Calculations on orthorhombic Au3Sc(001) surface [Pmmn, orthorhombic] (14.9 Å thick film) with HSE06 hybrid DFT yield an electron work function of 4.38 eV.